Simulation summary

* NiAl, (001) film, about 10 Å thick (on the ordered crystal's own axes): LDA density of states within about 0.2 eV of the Fermi level 0.582 states/eV per atom
* RuNi, (110) film, about 9 Å thick ({100} on the underlying cubic axes), with Fe for the outermost Ru: revPBE density of states within about 0.2 eV of the Fermi level 1.286 states/eV per atom, spin polarisation near the Fermi level -31.24 %, largest spin moment on one atom 3.067 μB